DFT results

Within r2SCAN meta-GGA, Eu2Mo2O7 [Fd-3m] is found to have a magnetic moment per atom of 1.45 μ_B/atom.